First-principles data

According to DFT-r2SCAN, Sr<sub>2</sub>NbMoO<sub>6</sub> (No. 14) has a lead of the lowest order, collinear or not, over parallel spins of 154 meV per magnetic atom. At the r2SCAN+rVV10 level, copper chromium disulfide (No. 160) shows a lead of the lowest order, collinear or not, over parallel spins of 4 meV per magnetic atom. At the DFT-r2SCAN level, Li<sub>3</sub>Mn<sub>2</sub>SnAs (No. 99) shows a lead of the lowest order, collinear or not, over parallel spins of 265 meV per magnetic atom. At the DFT-r2SCAN level, YMnFeO4 (C2/m) shows a lead of the lowest order, collinear or not, over parallel spins of 199 meV per magnetic atom. At the DFT-r2SCAN level, inverse spinel copper ferrite (No. 74) shows a lead of the lowest order, collinear or not, over parallel spins of 213 meV per magnetic atom. According to DFT-r2SCAN, Na<sub>2</sub>Fe<sub>5</sub>O<sub>8</sub> (No. 5) has a lead of the lowest order, collinear or not, over parallel spins of 382 meV per magnetic atom. According to DFT-r2SCAN, LuMn<sub>4</sub>Al<sub>8</sub> (No. 139) has a lead of the lowest order, collinear or not, over parallel spins of 31 meV per magnetic atom. According to r2SCAN+U, MnPd2F6 (Aea2) has a lead of the lowest order, collinear or not, over parallel spins of 71 meV per magnetic atom. At the DFT-r2SCAN level, CsAgFeF6 (C2/c) shows a lead of the lowest order, collinear or not, over parallel spins of 102 meV per magnetic atom. At the DFT-r2SCAN level, AcMnGe (No. 129) shows a lead of the lowest order, collinear or not, over parallel spins of 169 meV per magnetic atom. According to DFT-r2SCAN, Tl<sub>3</sub>Fe<sub>5</sub>O<sub>9</sub> (No. 5) has a lead of the lowest order, collinear or not, over parallel spins of 296 meV per magnetic atom. At the DFT-r2SCAN level, KAgIrF<sub>7</sub> (No. 15) shows a lead of the lowest order, collinear or not, over parallel spins of 19 meV per magnetic atom. At the DFT-r2SCAN level, L12 Mn<sub>3</sub>Ge (No. 221) shows a lead of the lowest order, collinear or not, over parallel spins of 239 meV per magnetic atom. At the DFT-r2SCAN level, α-manganese bismuth shows a lead of the lowest order, collinear or not, over parallel spins of 0.0 meV per magnetic atom. At the DFT-r2SCAN level, cobalt trifluoride (No. 5) shows a lead of the lowest order, collinear or not, over parallel spins of 141 meV per magnetic atom. At the DFT-r2SCAN level, ThMn<sub>2</sub> (No. 227) shows a lead of the lowest order, collinear or not, over parallel spins of 165 meV per magnetic atom.